First-principles data

| crystal | space group | case | method | remark | result |
|---|---|---|---|---|---|
| single Cu adatom on hydroxylated monoclinic HfO2(-111), with 2.3 terminal OH and 2.3 bridging OH per nm² | - | unreacted with the surface | rev-vdW-DF2 | the same calculation in r2SCAN+rVV10 missed its lab check | energy released on adsorbing a free atom from vacuum (positive if exothermic) 1.07 eV |
| silicon | Fd-3m | ordered alloy formed by replacing 1 out of every 16 Si atoms with Ti, neutral Si15Ti supercell, space group F-43m, (111)[11-2] shear, all other stress components relaxed | RPBE | - | shear stress (true) at 1.4% applied shear strain 0.52 GPa; shear stress (true) at 3.5% applied shear strain 1.29 GPa; shear stress (true) at 7% applied shear strain 2.50 GPa; shear stress (true) at 10.5% applied shear strain 3.56 GPa; shear stress (true) at 14% applied shear strain 4.45 GPa; shear stress (true) at 17.5% applied shear strain 5.05 GPa |
| the reaction CH3C* → CH3* + C* on Ru(10-11) | - | - | rev-vdW-DF2 | this method missed its lab check | activation energy from the adsorbed reactant 1.30 eV |
| TiSi2(001) (Strukturbericht C54, clean surface) | - | surface Si atom (bonded to 2 Si and 4 Ti, and to Si of the adsorbate; 0.2 Å below the adsorbate-free surface's top heavy atom) beside intact adsorbed trisilylamine, surface coverage 0.64 nm⁻² | PBEsol ΔSCF on r²SCAN+rVV10 geometries | its lab check passed, but had no case like this; the thin slab distorts; the surface is metastable, as it has a lower form; at best metastable, as a reacted form is lower; a bond of the surface opens | Si 2p3/2 XPS peak position on a Fermi-referenced binding-energy scale calibrated with one measured line 99.17 eV; ΔE_B(Si 2p3/2) relative to the substrate line 0.01 eV |
| [Ga(C2H8N2)(H2O)4]³⁺(aq) ⇌ [Ga(C2H8N2)(OH)(H2O)3]²⁺(aq) + H⁺(aq) | - | ligand, in any protonation state: ethylenediamine | r²SCAN-D4/SMD//B3LYP-D4 with no outer waters and a literature proton hydration energy | the same calculation in ωB97M-V/SMD missed its lab check; the method's mean absolute error on like measurements is 4.0 log units | −log K_a at 25 °C -1.9 |
| defect-free O site near the all-amorphous interface of Al2O3 on InGa3Zn2O8 | - | 3.9 Å into the amorphous InGa3Zn2O8 from interface 2, total charge +1, reaction: O-H → H on another O, sought towards the channel's middle | HSE06 hybrid DFT | one path at one site in one model; not checked against measurements | forward activation energy 0.18 eV; reverse energy barrier 0.92 eV; reaction energy -0.73 eV |
| gaseous GeMe3(NMe2) | - | name: (dimethylamino)trimethylgermane | PBE0-D3(BJ)//ωB97X-D3(BJ) | not checked against measurements | first vertical ionization energy 7.66 eV; adiabatic ionisation energy 7.05 eV |
| zinc-blende BP | F-43m | interstitial Cu, charge +1 | HSE06 hybrid DFT | - | Cu self-force constant (same in all directions) 9.8 eV/Å² |